{"formula": "substrate-free HfO₂ film with a thickness of 5 cation layers, cut parallel to the (111) plane of the polar Pca21 crystal", "case": "polar axis: c, adsorbed NH₃: 1 per face, cell area: 45 Å²", "xc": "r²SCAN+rVV10", "remark": "the same calculation in HSE06 missed its lab check; sensitive to the arrangement of H; the k-mesh can miss a band edge", "E_vac − E_VBM(bulk) at the positive polar surface [eV]": 5.08, "E_vac − E_VBM(bulk) at the negative polar surface [eV]": 7.06}
{"formula": "substrate-free ZrO₂ film with a thickness of 6 cation layers, cut parallel to the (110) plane of the polar Pca21 crystal", "case": "polar axis along c, clean surfaces", "xc": "one-shot HSE06 on r²SCAN+rVV10 orbitals and geometries", "remark": "this method missed its lab check; the k-mesh can miss a band edge", "IE from the bulk valence band edge (two-face mean) [eV]": 6.86}
{"formula": "free-standing (001) slab of monoclinic (P21/c) Hf₀.₅Zr₀.₅O₂ with 4 cation layers", "case": "ordering: alternating Hf/Zr planes, in-plane lattice: relaxed, areas: as cut, adsorbates: none", "xc": "HSE06 on r²SCAN+rVV10 geometries", "remark": "not checked against measurements; the film left that phase as it relaxed, and what it became depends on the search; the k-mesh can miss a band edge", "energy from the valence band maximum to the vacuum level (average of both surfaces) [eV]": 9.20, "mean of the top- and bottom-surface EAs [eV]": 3.12, "calculated band gap Eg (counting any surface states) [eV]": 6.08}